Computed values

Task: estimate the r²SCAN+rVV10 result for intermetallic CaIn5Bi2 (Pbam).
Answer: resistivity times mean free path along worst axis 31.2 ×10⁻¹⁶ Ω m²

Q: What does r2SCAN give for intermetallic Dy5NiPb3 (P6_3/mcm)?
A: The resistivity times mean free path along worst axis is 37.7 ×10⁻¹⁶ Ω m².

Task: estimate the r2SCAN result for the chromium manganese tin nitride Cr2MnSnN (P4/mmm).
Answer: resistivity times mean free path along worst axis 28.0 ×10⁻¹⁶ Ω m²

Q: What does r2SCAN give for intermetallic CoPd9Zn2 (P4/mmm)?
A: The resistivity times mean free path along worst axis is 24.2 ×10⁻¹⁶ Ω m².

Q: What does r²SCAN+U give for the silver copper fluoride AgCuF4 (I4/mcm)?
A: The resistivity times mean free path along worst axis is 38.2 ×10⁻¹⁶ Ω m² and the spin polarisation of current is 100 %.

Task: estimate the r2SCAN result for intermetallic VRh3 (P6_3/mmc).
Answer: resistivity times mean free path along worst axis 10.1 ×10⁻¹⁶ Ω m²

Q: What does r2SCAN give for intermetallic Pt5Zn2Al (Pbam)?
A: The resistivity times mean free path along worst axis is 21.5 ×10⁻¹⁶ Ω m².

Q: What does r²SCAN+rVV10 give for SrY2Se3 (Immm)?
A: The resistivity times mean free path along worst axis is 21.4 ×10⁻¹⁶ Ω m².

Task: estimate the r2SCAN result for intermetallic Ag4Zn5Ga2 (P2/m).
Answer: resistivity times mean free path along worst axis 14.8 ×10⁻¹⁶ Ω m²

Q: What does r2SCAN give for intermetallic PdPtCu2 (Cmmm)?
A: The resistivity times mean free path along worst axis is 10.8 ×10⁻¹⁶ Ω m².

Q: What does r2SCAN give for intermetallic Y3Cu2Zn7 (R-3m)?
A: The resistivity times mean free path along worst axis is 15.5 ×10⁻¹⁶ Ω m².

Task: estimate the r2SCAN result for intermetallic Ir2CuSn4 (R-3m).
Answer: resistivity times mean free path along worst axis 28.4 ×10⁻¹⁶ Ω m²

Q: What does r2SCAN give for intermetallic CoNi2Cu (P4/mmm)?
A: The resistivity times mean free path along worst axis is 7.90 ×10⁻¹⁶ Ω m² and the spin polarisation of current is 49 %.

Task: estimate the r2SCAN result for intermetallic Mg9In4 (I4/m).
Answer: resistivity times mean free path along worst axis 12.8 ×10⁻¹⁶ Ω m²

Task: estimate the r2SCAN result for intermetallic YbGa4 (I4/mmm).
Answer: resistivity times mean free path along worst axis 46.8 ×10⁻¹⁶ Ω m²

Task: estimate the r2SCAN result for the radium mercury fluoride Ra2HgF8 (Immm).
Answer: resistivity times mean free path along worst axis 664 ×10⁻¹⁶ Ω m² and spin polarisation of current -74 %

Q: What does r2SCAN give for PdGeSb (P2_1/c)?
A: The resistivity times mean free path along worst axis is 77.3 ×10⁻¹⁶ Ω m².

Task: estimate the r²SCAN+rVV10 result for the lanthanum rhodium telluride La2RhTe (P2_1/m).
Answer: resistivity times mean free path along worst axis 36.9 ×10⁻¹⁶ Ω m²

Task: estimate the r2SCAN result for the magnesium palladium antimonide MgPd3Sb (P2/m).
Answer: resistivity times mean free path along worst axis 23.4 ×10⁻¹⁶ Ω m²

Q: What does r2SCAN give for intermetallic MgPtIn5 (P4/mmm)?
A: The resistivity times mean free path along worst axis is 12.8 ×10⁻¹⁶ Ω m².

Q: What does r2SCAN give for intermetallic SrScNi10 (Pmmm)?
A: The resistivity times mean free path along worst axis is 15.7 ×10⁻¹⁶ Ω m² and the spin polarisation of current is 15 %.

Task: estimate the r2SCAN result for the barium iridium gallium germanide Ba2Ir4GaGe4 (Cmcm).
Answer: resistivity times mean free path along worst axis 68.7 ×10⁻¹⁶ Ω m²

Task: estimate the r²SCAN+rVV10 result for Pt2IrTe6 (C2/m).
Answer: resistivity times mean free path along worst axis 62.4 ×10⁻¹⁶ Ω m²

Q: What does r2SCAN give for the zirconium palladium arsenide Zr6PdAs2 (P-62m)?
A: The resistivity times mean free path along worst axis is 30.0 ×10⁻¹⁶ Ω m².

Q: What does r2SCAN give for the manganese nickel arsenide MnNiAs (Pnma)?
A: The resistivity times mean free path along worst axis is 48.6 ×10⁻¹⁶ Ω m² and the spin polarisation of current is 94 %.

Task: estimate the r2SCAN result for intermetallic Rh4Pt3 (Imm2).
Answer: resistivity times mean free path along worst axis 6.65 ×10⁻¹⁶ Ω m²

Task: estimate the r2SCAN result for the europium platinum copper silicide Eu2Pt3CuSi4 (P-4m2).
Answer: resistivity times mean free path along worst axis 30.8 ×10⁻¹⁶ Ω m²

Task: estimate the r2SCAN result for intermetallic VFe4Al3 (P4/mmm).
Answer: resistivity times mean free path along worst axis 63.3 ×10⁻¹⁶ Ω m²

Q: What does r2SCAN give for the europium nickel boride EuNi4B (P6/mmm)?
A: The resistivity times mean free path along worst axis is 21.6 ×10⁻¹⁶ Ω m² and the spin polarisation of current is -39 %.

Q: What does r2SCAN give for intermetallic Y2Ni3Al9 (Cmcm)?
A: The resistivity times mean free path along worst axis is 33.6 ×10⁻¹⁶ Ω m².

Q: What does r2SCAN give for intermetallic In4Ga5Bi (Pmmn)?
A: The resistivity times mean free path along worst axis is 21.4 ×10⁻¹⁶ Ω m².

Q: What does r2SCAN give for the strontium thorium uranium nitride Sr3Th2UN6 (C2/m)?
A: The resistivity times mean free path along worst axis is 51.0 ×10⁻¹⁶ Ω m².